With r²SCAN, we obtain for AgHg2Te2I in Cmc21 a formation energy from the elements of -0.24 eV/atom.

With r2SCAN+rVV10, we obtain for the copper indium selenide CuIn2Se4 in I-4 a formation energy from the elements of -0.50 eV/atom.